DFT results

Compound, Space group, Method, Remark, Energy of mixing from NiCu3 and NiAu3 in the R-3m structure [meV/atom]
NiCu₂Au, "P2/m, No. 10", PBEsol, doubtful: it includes the strain energy of another functional's geometry, 10.69